Calculated properties

formula  symmetry  case  method  remark  result
ZrSiO4  I41/amd  Al on Si's site next to P on Si's site, charge 0, atom: Al with 4 O at 1.72 to 1.73 Å, part of the defect  PBEsol ΔSCF on r2SCAN geometries  such values missed their lab check, which had only other elements  core-level Al 2p binding-energy shift (relative to Al on Si's site at charge -1) 0.26 eV
CdF2(111)  -  reaction Cd(CO)2* + 2 F* → Cd vacancy + CdF2(CO)2(g) at a top Cd atom (originally bonded to 7 F), 1.50 nm² cell  RPBE//r2SCAN+rVV10  not checked against measurements; a state may be metastable  desorption energy of the etch product 0.30 eV
alpha-Al2O3  R-3c  Re on Al's site, net spin 1 μB at charge +3 and 2 μB at charge +2  HISS  -  mass-weighted displacement ΔQ between the charge states (+3/+2) 1.17 amu^½ Å; largest displacement of an atom between the charge states (+3/+2) 0.12 Å
NbP  I41md  free-standing 1.09 nm thick (112) film, 10 atomic layers, unlike faces with the top one Nb-terminated, with 3.4 H atoms/nm² adsorbed in an ordered layer on the top face  PBEsol on rescaled r2SCAN geometries  functionals differ widely on its moments  density of states at the Fermi level (per atom of the conductor) 0.469 states/(eV atom)